Calculated properties

Ca2Cr2O7 (P-1)
functional: r2SCAN+U
electron band mass: 6.80 m₀

rhombohedral CsLaIn2Br6 (R3, no. 146)
functional: r2SCAN with spin–orbit coupling
valence-band spin splitting Δv: 18 meV
valence-band linear Rashba/Dresselhaus spin-splitting coefficient: 0.12 eV Å
spin splitting of the conduction band: 27 meV

tetragonal LaNiCuGa2 (P4/nmm, no. 129)
functional: DFT-r2SCAN
Vzz(La): 6.63 ×10²¹ V/m²
EFG asymmetry parameter η at the La site: 0.00
size of the La NMR quadrupolar coupling CQ: 33.0 MHz
highest pure quadrupole resonance frequency of lanthanum: 7.08 MHz
Vzz(Ni): -0.93 ×10²¹ V/m²
EFG asymmetry parameter η at the Ni site: 0.00

trigonal Mg3RuZn8 (P3m1, no. 156)
functional: DFT-r2SCAN
real part of the dielectric function at 633 nm: -0.09
imaginary part of the dielectric constant at a wavelength of 633 nm: 39

CrB-type VB (Cmcm)
functional: DFT-r2SCAN
Vzz(V): -1.21 ×10²¹ V/m²
EFG asymmetry parameter η at the V site: 0.93
size of the V NMR quadrupolar coupling CQ: 1.53 MHz
highest pure quadrupole resonance frequency of vanadium: 0.297 MHz
Vzz(B): 0.11 ×10²¹ V/m²
EFG asymmetry parameter η at the B site: 0.04

trigonal ordered Sr0.5Ca0.5AgP (P-3m1, no. 164)
functional: DFT-r2SCAN
K0: 65 GPa

cubic FeBe4Al (F-43m, no. 216)
functional: DFT-r2SCAN
intraband plasma frequency: 2.45 eV
RMS Fermi velocity: 2.89 ×10⁵ m/s
λ × ρ0: 24.9 ×10⁻¹⁶ Ω m²

Ni3InN (Pm-3m)
functional: DFT-r2SCAN
nickel 3d density of states at the Fermi energy per eV per nickel atom: 0.35
indium 5s density of states at the Fermi energy per eV per indium atom: 0.048
indium 5p density of states at the Fermi energy per eV per indium atom: 0.093
nitrogen 2p density of states at the Fermi energy per eV per nitrogen atom: 0.23

Ti11Ir4Ga9 (Cmmm), 193Ir Mössbauer spectrum
functional: DFT-r2SCAN
δIS (Ir, rel. to Ir metal): 1.70 mm/s

KBaGaF6 (P312)
functional: DFT-r2SCAN
minimum gallium–fluorine bond distance d_min: 1.91 Å
minimum potassium–fluorine bond distance d_min: 2.54 Å
minimum barium–fluorine bond distance d_min: 2.63 Å

monoclinic BiCu2Cl6 (C2, no. 5)
functional: r2SCAN+U+rVV10
minimum copper–chlorine bond distance d_min: 2.16 Å
minimum bismuth–chlorine bond distance d_min: 2.62 Å

RbTmS2 (R-3m)
functional: r2SCAN+rVV10
elastic stiffness C11: 100 GPa
elastic stiffness C12: 26.5 GPa
elastic stiffness C13: 28.9 GPa
elastic stiffness C33: 93.7 GPa
elastic stiffness C44: 32.2 GPa
elastic stiffness C14: 12.2 GPa

Sc3CuGa3Ge2 (P-62m)
functional: DFT-r2SCAN
remark: metallic, and in good metals electrons carry most of the heat
K/G: 1.89
longitudinal acoustic velocity: 5.25 km/s
transverse elastic wave velocity vt: 2.93 km/s
Debye-averaged speed of sound: 3.26 km/s
T_Debye: 376 K
minimum lattice contribution to the thermal conductivity: 0.93 W/mK

orthorhombic Mg6Pt5Au (Cmmm, no. 65)
functional: DFT-r2SCAN
intraband plasma frequency: 6.89 eV
RMS Fermi velocity: 11.5 ×10⁵ m/s
λ × ρ0: 12.6 ×10⁻¹⁶ Ω m²
plasma frequency along the direction where it is lowest: 6.20 eV
ωp,max: 7.98 eV
ρλ product along the best axis: 9.49 ×10⁻¹⁶ Ω m²

KTh2(PO4)3 (C2/c)
functional: DFT-r2SCAN
modulus of elasticity in shear: 48.6 GPa
E: 124 GPa
Poisson ratio: 0.28
crystal density: 5.40 g/cm^3
K: 91.8 GPa
AU: 0.30
experimental value: KTh2(PO4)3 (monoclinic, Cc): density = 5.451 g/cm³ (X-ray diffraction)

orthorhombic LaFeSi (Pnma, no. 62)
functional: DFT-r2SCAN
(ρλ)_max (worst transport axis): 50.2 ×10⁻¹⁶ Ω m²